compound & case & method & remark & result \\
\hline
amorphous InGaZnO4 (cooled at 270 K/ps) & O atom (bonded to 2 In and 1 Ga; 3.47 Å from the defect) at an O vacancy holding one H (charge -1; as H on metal; the missing O was bonded to 2 In and 2 Zn; nearest metals Zn at 1.9 Å, In at 2.0 Å, In at 2.5 Å, Zn at 2.8 Å and In at 3.5 Å) & HSE06 on r2SCAN geometries & such values missed their lab check; a learned potential made the glass; metals trap two of the electrons, and in HSE06 such forms are almost never as stable as charge +1; includes a lasting rearrangement of the glass & quadrupole coupling C_Q of ¹⁷O 5.92 MHz \\
amorphous 4:1:1 indium-gallium-zinc oxide & O atom (bonded to 2 In and 2 Ga; 3.11 Å from the defect) at an O vacancy (charge 0; the missing O was bonded to 2 In and 2 Ga; nearest metals Ga at 1.5 Å, Ga at 1.7 Å, In at 2.3 Å, In at 2.4 Å and Ga at 3.4 Å) & LAK on r2SCAN geometries & such values missed their lab check; a learned potential made the glass; the structure isn't a minimum in HSE06 & quadrupole coupling C_Q of ¹⁷O 1.61 MHz \\
amorphous 1:1:4 indium-gallium-zinc oxide & O atom (bonded to 1 In and 3 Zn at 1.97 to 2.20 Å), undefected host, quenched structure no. 1 & r2SCAN with semicore states & such values missed their lab check; a learned potential made the glass & quadrupole coupling C_Q of ¹⁷O 3.31 MHz \\
amorphous 2:2:1 indium-gallium-zinc oxide & O atom (bonded to 1 In and 2 Ga at 1.83 to 2.06 Å), undefected host, quenched structure no. 4 & HSE06 on r2SCAN geometries & such values missed their lab check; a learned potential made the glass & quadrupole coupling C_Q of ¹⁷O 5.68 MHz \\
amorphous In2O3 & O atom (bonded to 4 In; 3.58 Å from the defect) at interstitial H (charge -1; as a hydroxyl; nearest metals In at 2.6 Å, In at 2.7 Å, In at 2.7 Å, In at 2.8 Å and In at 2.9 Å) & HSE06 on r2SCAN geometries & such values missed their lab check; a learned potential made the glass; it may ionize in a larger cell; metals trap two of the electrons, and in HSE06 such forms are almost never as stable as charge +1 & quadrupole coupling C_Q of ¹⁷O -2.51 MHz \\
amorphous In-Ga-Zn oxide (In:Ga:Zn = 5:1:6) & O atom (bonded to 1 In and 3 Zn; 3.32 Å from the defect) at an O vacancy (charge 0; the missing O was bonded to 1 In, 1 Ga and 1 Zn; nearest metals Ga at 1.5 Å, Zn at 1.7 Å, In at 2.4 Å, Zn at 3.2 Å and In at 3.7 Å) & LAK on r2SCAN geometries & such values missed their lab check; a learned potential made the glass & quadrupole coupling C_Q of ¹⁷O 1.25 MHz \\
amorphous indium-gallium oxide (1:1 In:Ga) & O atom (bonded to 4 In; 3.63 Å from the defect) at an O vacancy holding one H (charge +1; as H on metal; the missing O was bonded to 4 In; nearest metals In at 2.2 Å, In at 2.3 Å, In at 2.4 Å, In at 2.5 Å and In at 3.7 Å) & LAK on r2SCAN geometries & such values missed their lab check; a learned potential made the glass & quadrupole coupling C_Q of ¹⁷O 1.94 MHz \\
amorphous 2:1:1 indium-gallium-zinc oxide & O atom (bonded to 2 In and 1 Ga at 1.82 to 2.17 Å) (the higher in coupling of 2 such), undefected host, quenched structure no. 5 & r2SCAN with semicore states & such values missed their lab check; a learned potential made the glass & quadrupole coupling C_Q of ¹⁷O 4.93 MHz \\
amorphous 5:1:3 indium-gallium-zinc oxide & O atom (neighbours Ga at 1.80 Å (which has 3 O), Zn at 1.91 Å (4 O), Zn at 1.96 Å (4 O); 2.73 Å from the defect) at an O vacancy holding one H (charge -1; as H on metal; the missing O was bonded to 2 In, 1 Ga and 1 Zn; nearest metals Ga at 2.0 Å, In at 2.2 Å, In at 2.2 Å, Zn at 2.3 Å and In at 3.4 Å) & r2SCAN & such values missed their lab check; a learned potential made the glass; it may ionize in a larger cell; metals trap two of the electrons, and in HSE06 such forms are almost never as stable as charge +1 & quadrupole coupling C_Q of ¹⁷O 5.09 MHz; field-gradient asymmetry η 0.80 \\